Ni2CuSn (space group Fm-3m) | LDA | ΔHf: -0.19 eV per atom
Bi3V3N8 (space group Pm) | PBE (remark: doubtful) | ΔHf: -0.03 eV per atom
W3SnS6Se2 (space group Pm) | PBE+D3(BJ) | ΔHf: -0.53 eV per atom
PbAl2SnO6 (space group P-3m1) | PBE | ΔHf: -1.94 eV per atom
ordered W0.75Mo0.25 (space group P2/m) | PET-OMAD-S (machine-learned potential) | ΔHf: 0.00 eV per atom
CaPt (space group P213) | PET-MAD-S 1.6 (machine-learned potential) | ΔHf: -0.75 eV per atom
ordered Hf0.5Zr0.5C (space group R-3m) | MACE-MPA-0 (machine-learned potential) | ΔHf: -0.95 eV per atom
AgGa3 (space group Cmmm) | PBE (remark: doubtful: it includes the strain energy of another functional's geometry) | ΔHf: 0.03 eV per atom
Sr3NbRu2O9 (space group Cmmm) | PBE | ΔHf: -2.22 eV per atom
RuCuAg (space group I4mm) | PBEsol | ΔHf: 0.39 eV per atom
K2AgBiSb2 (space group P-4m2) | PET-MAD-S 1.6 (machine-learned potential) (remark: doubtful: it relaxed to a cell whose proportions differ from the given one's by over 8%) | ΔHf: -0.33 eV per atom
EuMnO2 (space group R-3m) | PBE (remark: not the ground state) | ΔHf: -1.96 eV per atom
ZnLa2P2Te (space group P-6m2) | PET-OMat-S (machine-learned potential) | ΔHf: -1.06 eV per atom
Pb3Ge5 (space group P3m1) | PBE | ΔHf: 0.21 eV per atom
PtCuSn2 (space group P-3m1) | PBE (remark: doubtful: it includes the strain energy of another functional's geometry) | ΔHf: -0.23 eV per atom
Mo4SSe5Te2 (space group P3m1), P3m1 order with 15% unlike pairs | PBE+D3(BJ) | ΔHf: -0.59 eV per atom